DFT results

Compound & Space group & System & Method & Remark & Result \\
\hline
ordered Hf$_{0.75}$Ti$_{0.25}$SSe & - & Hf-site Y (site 2 of 3) in a sheet, substituted fraction x = 1/9 & DFT-PBEsol & doubtful & WF 5.99 eV \\
TaNbW6 & Imm2 & (010) surface, 11.2 Å film & DFT-PBEsol & - & WF 4.79 eV \\
Fr3TeSe & P3 & Cl substituting for Se, 1 in 6 & DFT-r2SCAN & doubtful & ΔE$_{sub}$ -1.11 eV \\
Mg2AgInTe4 & I-42m & Ga substituting for In, 1 in 4 & DFT-r2SCAN & - & lattice constant a 6.499 Å; unit-cell edge length c 12.70 Å; ⟨d⟩ from the doped site to its 4 NNs 2.652 Å; relative change in mean atomic volume -1.273 % \\
Mn2Zr2CGe2 & I4/mmm & - & DFT-PBEsol & - & shear sound speed (polycrystalline) 3.737 km s⁻¹; Θ$_{D}$ (elastic) 511.6 K \\
monoclinic Sc$_{5}$AsTe$_{5}$ & C2/m & - & PET-OMat-S (machine-learned potential) & without LO-TO splitting & highest Γ-point phonon frequency 234 cm^-1 \\
trigonal dihafnium sulfide & P$\bar{3}$m1 & (11$\bar{2}$0) slab, 6.8 Å slab & DFT-r2SCAN & - & WF 3.36 eV \\
tetragonal SnZrO$_{3}$ & P4mm & - & DFT-PBEsol & doubtful & avg. NN distance (Zr) 1.940 Å \\